Q: What does rev-vdW-DF2 give for TiMoS4 (P-6m2) (-1.5% uniaxial strain along [1-100], other dimensions held)?
A: The mean distance to the nearest neighbour is 2.409 Å, the shortest distance from S to its first shell of neighbours is 2.406 Å and the longest distance from S to its first shell of neighbours is 2.422 Å.

Q: What does PW91 give for Cd$_{3}$BiNAs$_{2}$ (P-6m2) (under 6 GPa pressure)?
A: The density of states within about 0.2 eV of the Fermi level is 0.209 states/eV per atom.